First-principles data

compound & symmetry & system & theory & cell volume per atom [Å^3/atom] \\
\hline
monoclinic VCoY2N4 & P21/c & no spin & r²SCAN & 11.4 \\
orthorhombic MoCrYN4 & Cmcm & - & r²SCAN & 13.4 \\
YMgScZrO6 & R3 & - & r²SCAN & 12.3 \\
monoclinic NbGa2O5 & Cc & - & HSE & 11.8 \\
CoTa2O7 & P-1 & - & HSE06+D3 & 10.9 \\
monoclinic GaCuO & C2/m & - & r²SCAN & 11.3 \\
monoclinic Au3Mn2Si & P21 & - & r²SCAN & 15.5 \\
trigonal MgPNS2 & P-3 & - & r²SCAN+rVV10 & 17.5 \\
FeInHf2O6 & P21/c & - & r²SCAN+U & 13.7 \\
cubic K2Ge2Te3 & P213 & - & r²SCAN+rVV10 & 34.4 \\
TiRu2O6 & I4/mmm & - & r²SCAN & 9.2 \\
orthorhombic Pd6IrMn11 & Pmm2 & - & r²SCAN & 14.7 \\
monoclinic Ni2Ge3O12C2 & C2/m & - & r²SCAN+U & 10.5 \\
hexagonal MoCdN2 & P63/mmc & - & r²SCAN & 11.2 \\
orthorhombic Zn2Ba3O5 & Fmm2 & - & r²SCAN & 17.7 \\
Al2HfN3 & P42/mmc & - & r²SCAN & 11.9 \\
monoclinic Cd4Hg2Tl2Te7 & Cm & - & r²SCAN+rVV10 & 34.2 \\
HfNbSi2 & P1 & - & r²SCAN & 16.5 \\
trigonal In2B3 & P-3m1 & - & r²SCAN & 15.4 \\
Li2Co2Rh2Ga5 & Pmmn & - & r²SCAN & 13.0 \\
Ag2ScCl7 & P-1 & - & r²SCAN+rVV10 & 24.8 \\
NiScSe & P-1 & - & r²SCAN+rVV10 & 18.1 \\
tetragonal ZrLaO2 & P-4m2 & - & r²SCAN & 18.1 \\
cubic GaCuCs2Cl6 & Fm-3m & - & HSEsol & 24.3 \\